Simulation summary

Within r²SCAN+rVV10, Li2SrZrCl8 [P-1] is found to have a volume of 26 Å³/atom.

Within r²SCAN+rVV10, PdGeS3 [C2/m] is found to have an elastic constant C46 of 1.6 GPa.

Within DFT (r2SCAN), Ho4Rh7Ge6 [Im-3m] is found to have an average net Bader charge per Ho atom of 1.68 e, an average net Bader charge per Rh atom of -0.75 e and an average net Bader charge per Ge atom of -0.25 e.

ZrTaB4 [P6/mmm] was studied in DFT (r2SCAN), where its minimum B–B interatomic distance equals 1.80 angstrom, its distance between the nearest tantalum and boron atoms equals 2.44 angstrom and its distance between the nearest zirconium and boron atoms equals 2.53 angstrom.